Computed values

Crystal & Symmetry & System & Functional & Remark & Result \\
\hline
Zr4AsN2S & #187 & (11-20) surface plane, 8.4 Å film & r²SCAN & - & theoretical E_gap 0.00 eV \\
half-Heusler ZrRhSb & - & Pb_Sb, 25% Pb & PBEsol & doubtful & total spin magnetic moment of the cell 0.287 μB; largest atomic spin magnetic moment 0.041 μB \\